Calculated properties

[Zr(H2NSO3)(OH)3(H2O)3]⁰(aq) (capped octahedral, singlet, ligand bound by 1 sulfuryl O; ligand, in any protonation state: sulfamate) was studied in ωB97M-V/SMD//B3LYP-D4 with no outer waters, where its Wiberg bond order from Zr to the ligand's sulfuryl O equals 0.34, its smallest Zr–O(hydroxide) Wiberg bond index (WBI) equals 0.79, its maximum Zr–OH Wiberg bond index equals 0.82, its lowest Zr–H2O bond order (Wiberg) equals 0.29 and its maximum zirconium–water bond order (Wiberg) equals 0.31.